Ga2AlAsSb2 in Imm2, no. 44 was studied in DFT-PBE, where its length of lattice vector a equals 4.290 Å, its unit cell dimension b equals 4.300 Å, its c-axis length equals 18.11 Å, its density equals 4.821 g cm⁻³, its nearest-neighbor distance averaged over all atoms equals 2.603 Å and its shortest center-to-vertex distance in the As coordination polyhedron equals 2.535 Å.